La2Ti2O7 [P21] | r2SCAN | minimum principal strain per unit electric field along the polar axis: -7.2 pC/N | k²_max (thickness-shear mode): 5.7 % | maximum effective transverse piezoelectric coefficient e31,f: 1.38 C/m² | highest thin-film figure of merit for energy harvesting (e31,f²/ε): 3.5 GPa
ScAl3N4 [Pmn21] | PBEsol | minimum principal strain per unit electric field along the polar axis: -6.2 pC/N | k²_max (thickness-shear mode): 17.7 % | maximum effective transverse piezoelectric coefficient e31,f: 1.95 C/m² | highest thin-film figure of merit for energy harvesting (e31,f²/ε): 29.0 GPa